Calculated properties

NaLi₅(CO₃)₃ (P1) by HSE06 → calculated band gap 6.84 eV
Eu₂AlTaO₆ (I4/m) by GGA-PBE → calculated band gap 0.21 eV
Cs₄PtCrSe₄ (Pmmn) by GGA-PBE → calculated band gap 1.07 eV
VI2 (P-3m1) by PBE+D3 → calculated band gap 1.21 eV
Cs₂Hg₃Se₄ (Ibam) by HSE06 → calculated band gap 2.27 eV [measured: band gap 2.1 eV]
LaAs2 (P-1) by r²SCAN → calculated band gap 0.00 eV
LiTl₄Cl₅ (P4/m) by HSE06 → calculated band gap 3.43 eV
BaMgSnS₄ (Ama2) by DD-r2SCANH with spin-orbit coupling → calculated band gap 4.47 eV